Computed values

crystal, space group, functional, net magnetic moment [μB/atom]
Sr2CrAmO6, P21/c, r²SCAN+U, 0.70
MgCoFe4O8, R3m, r²SCAN+U, 0.50
KAg2UCl8, P-1, r²SCAN+U, 0.08
AgCu2RuF8, P-1, r²SCAN+U, 0.00
Rb6PuO6, R-3, r2SCAN, 0.15
Ag2AlCr2S6, C2/m, r2SCAN, 0.00
Zr6FeRu5, Immm, r2SCAN, 0.00
Sr3NiTc2O9, P-3m1, r²SCAN+U, 0.00
La6Co2Sb, Immm, r2SCAN, 0.00
CaFePdAs2, I-4m2, r2SCAN, 0.00
TaVS, P21/c, r2SCAN, 0.00
K2ScNp3O12, C2/m, r²SCAN+U, 0.00
CrFe3Pd12, P4/mmm, r2SCAN, 0.62
Hf2Cr4Al3C3, C2/c, r2SCAN, 0.00
SrCu3O4, Pm-3n, r²SCAN+U, 0.00
RbBiCuBr6, P1, r²SCAN+U+rVV10, 0.00
KCrP2O7, P21/c, r²SCAN+U, 0.00
FeIr7, Fm-3m, r2SCAN, 0.00
KCr2Se4, P2/m, r²SCAN+rVV10, 0.76
Na4CuO3, Cc, r2SCAN, 0.12
Ba6ZnIn3, P21/m, r2SCAN, 0.06
Ni2TaAl, P63/mmc, r2SCAN, 0.04
Ni2AuSe3, P-3m1, r2SCAN, 0.00
Mg6MnFeO8, P4/mmm, r²SCAN+U, 0.00